## CaCo2O4 (P21/m)
r²SCAN+rVV10 results
average volume per atom: 11 Å3/atom